Simulation summary

an adlayer of CH3O on Mo/Si-terminated tetragonal MoSi2(110), 1.25 nm² cell | rev-vdW-DF2 (remark: the surface itself rearranges) | work function at a coverage of 9.6 per nm²: 2.89 eV | q_Bader per adsorbate (average, 9.6 nm⁻²): -0.77 e
pseudomorphic Pt/Au(110), 1 monolayer | r2SCAN+rVV10 | electron work function: 5.25 eV | d_min between first-ML atoms and substrate Au: 2.68 Å | average Bader charge of the first-layer atoms: -0.08 e | absolute Hirshfeld spin moment per atom of the top layer: 0.00 Bohr magnetons | d-band center of the top layer relative to the Fermi level: -1.88 eV
pseudomorphic Ta/Al(110), 2 monolayers | r2SCAN+rVV10 | electron work function: 4.02 eV | d_min between first-ML atoms and substrate Al: 2.82 Å | absolute Hirshfeld spin moment per atom of the top layer: 0.57 Bohr magnetons | d-band center of the top layer relative to the Fermi level: 0.87 eV
cubic niobium [Im-3m], suspended 0.99 nm diameter [111]-oriented nanowire, 12 atoms per repeat | RPBE on rescaled r2SCAN geometries (remark: this method missed its lab check on elements' work functions; the relaxation wasn't fully converged) | Φ: 3.93 eV
orthorhombic nickel monosilicide [Pnma], free-standing (100) slab, 0.77 nm thick,, 12 atomic layers, both faces Si-terminated and cut 0.87 Å above the next Ni layer, with 5.4 Cl atoms/nm² adsorbed in an ordered layer on the top face | DFT (r2SCAN) (remark: this method missed its lab check on elements' work functions) | mean work function φ (upper and lower surfaces): 4.80 eV
adlayer of EtCp on Si-terminated CoSi2(111), 1.12 nm² cell | rev-vdW-DF2 | work function at a coverage of 0.9 per nm²: 4.34 eV | q_Bader per adsorbate (average, 0.9 nm⁻²): -0.69 e | work function at a coverage of 1.8 per nm²: 3.91 eV | q_Bader per adsorbate (average, 1.8 nm⁻²): -0.73 e | work function at a coverage of 2.7 per nm²: 3.58 eV | q_Bader per adsorbate (average, 2.7 nm⁻²): -0.80 e
an adlayer of CN on Sc/Si-terminated ScSi(010) (axes c < a < b), 1.16 nm² cell | rev-vdW-DF2 (remark: the surface itself rearranges; may be far too high, as forms that rebuild the surface were set aside) | work function at a coverage of 8.6 per nm²: 6.32 eV | q_Bader per adsorbate (average, 8.6 nm⁻²): -0.96 e | work function at a coverage of 9.5 per nm²: 6.68 eV | q_Bader per adsorbate (average, 9.5 nm⁻²): -0.91 e | work function at a coverage of 10.3 per nm²: 6.70 eV | q_Bader per adsorbate (average, 10.3 nm⁻²): -0.96 e
pseudomorphic Rh on Au(111), 3 monolayers | r2SCAN+rVV10 | electron work function: 4.76 eV | d_min between first-ML atoms and substrate Au: 2.81 Å | average Bader charge of the first-layer atoms: 0.05 e | absolute Hirshfeld spin moment per atom of the top layer: 1.34 Bohr magnetons | d-band center of the top layer relative to the Fermi level: -1.62 eV
hexagonal niobium disilicide [P6222], free-standing (0001) slab, 0.66 nm thick,, 3 atomic layers | DFT (r2SCAN) (remark: this method missed its lab check on elements' work functions) | Φ: 3.99 eV
cubic molybdenum [Im-3m], free-standing (110) slab, 1.12 nm thick,, 5 atomic layers, with 7.1 Cl atoms/nm² adsorbed in an ordered layer on the top face | PBEsol on rescaled r2SCAN geometries (remark: this method missed its lab check on elements' work functions) | mean work function φ (upper and lower surfaces): 4.57 eV
pseudomorphic Au/Zr(0001), 1 monolayer | r2SCAN+rVV10 (remark: the slab's magnetism may be an artefact) | electron work function: 3.70 eV | d_min between first-ML atoms and substrate Zr: 2.83 Å | absolute Hirshfeld spin moment per atom of the top layer: 0.00 Bohr magnetons | d-band center of the top layer relative to the Fermi level: -4.47 eV
tetragonal WSi2(112) slab with Si termination and a CH3 adsorbate layer, 1.24 nm² cell | rev-vdW-DF2 (remark: the surface itself rearranges; at best metastable in rev-vdW-DF2; a forced packing, past saturation) | work function at a coverage of 12.9 per nm²: 3.57 eV | q_Bader per adsorbate (average, 12.9 nm⁻²): -0.65 e | work function at a coverage of 13.7 per nm²: 3.37 eV | q_Bader per adsorbate (average, 13.7 nm⁻²): -0.66 e
cubic rhodium silicide [P213], suspended 0.64 nm diameter [111]-oriented nanowire, 20 atoms per repeat, as Rh10Si10 | DFT (r2SCAN) (remark: this method missed its lab check on elements' work functions; counted from a Fermi level inside its gap) | Φ: 4.47 eV
cubic copper [Fm-3m], suspended 0.85 nm diameter [111]-oriented nanowire, 31 atoms per repeat | PBEsol on rescaled r2SCAN geometries (remark: this method missed its lab check on elements' work functions) | Φ: 4.41 eV
CO-covered Si-terminated TiSi(210) surface (cell axes b < c < a), 0.97 nm² cell | rev-vdW-DF2 (remark: at best metastable in rev-vdW-DF2; a forced packing, past saturation) | work function at a coverage of 16.4 per nm²: 6.04 eV | q_Bader per adsorbate (average, 16.4 nm⁻²): -0.41 e
cubic scandium trialuminide [Pm-3m], free-standing (111) slab, 4.01 nm thick,, 17 atomic layers | PBEsol on rescaled r2SCAN geometries (remark: this method missed its lab check on elements' work functions) | Φ: 4.36 eV
cubic iridium [Fm-3m], free-standing (110) slab, 0.41 nm thick,, 3 atomic layers | PBEsol on rescaled r2SCAN geometries (remark: this method missed its lab check on elements' work functions) | Φ: 4.89 eV
one W adatom on freestanding intact graphene with the in-plane lattice expanded by 6% biaxially, where it lands, in a periodic sheet of 72 atoms | r2SCAN+rVV10 | φ on the metal-atom side: 4.42 eV
cubic tungsten [Im-3m], free-standing (110) slab, 0.67 nm thick,, 3 atomic layers, with 7 F atoms/nm² adsorbed in an ordered layer on the top face | DFT (r2SCAN) (remark: this method missed its lab check on elements' work functions) | mean work function φ (upper and lower surfaces): 5.09 eV
clean Ru(0001), inhibitor layer of 2,2,6,6-tetramethyl-3,5-heptanedione (enol) (bound by Hthd → C11H19O2* + ½ H2), 1.57 nm² cell, 0.6 molecules per nm² | r2SCAN+rVV10 | workfunction: 4.14 eV
an adlayer of atomic P on Co(0001), 0.85 nm² cell | rev-vdW-DF2 | work function at a coverage of 1.2 per nm²: 5.24 eV | q_Bader per adsorbate (average, 1.2 nm⁻²): -0.19 e | work function at a coverage of 4.7 per nm²: 5.34 eV | q_Bader per adsorbate (average, 4.7 nm⁻²): -0.17 e | work function at a coverage of 7.1 per nm²: 5.42 eV | q_Bader per adsorbate (average, 7.1 nm⁻²): -0.10 e
Rh [Fm-3m], free-standing 0.22 nm thick (111) film, 1 atomic layer | RPBE on rescaled r2SCAN geometries (remark: this method missed its lab check on elements' work functions) | Φ: 5.37 eV
pseudomorphic Pd/Fe(100), 1 monolayer | r2SCAN+rVV10 | electron work function: 4.65 eV | d_min between first-ML atoms and substrate Fe: 2.55 Å | average Bader charge of the first-layer atoms: -0.41 e | absolute Hirshfeld spin moment per atom of the top layer: 0.39 Bohr magnetons | d-band center of the top layer relative to the Fermi level: -2.49 eV
nitrogen adatom layer on the silicon-terminated TaSi2(10-12) surface, 1.53 nm² cell | rev-vdW-DF2 (remark: the surface itself rearranges) | work function at a coverage of 3.9 per nm²: 4.77 eV | q_Bader per adsorbate (average, 3.9 nm⁻²): -1.79 e | work function at a coverage of 5.9 per nm²: 4.60 eV | q_Bader per adsorbate (average, 5.9 nm⁻²): -1.89 e | work function at a coverage of 7.9 per nm²: 4.95 eV | q_Bader per adsorbate (average, 7.9 nm⁻²): -1.87 e